Formula	System	Method	Remark	XPS chemical shift of Hf 4f7/2 from the substrate component [eV]
amorphous HfO2 with 6.7 OH per nm²	surface Hf atom (bonded to 6 O, and to F of the adsorbate; 3.1 Å below the adsorbate-free surface's top heavy atom) beside intact adsorbed CF2, coverage 0.84 per nm²	PBEsol ΔSCF on r2SCAN+rVV10 geometries	its lab check passed, but had no case like this; one small patch, and a learned potential made the glass; partly dissociated, with a bond stretched by over 18%; at best metastable, as a reacted form is lower; a bond of the surface opens; less sure for a transition metal in a compound	0.41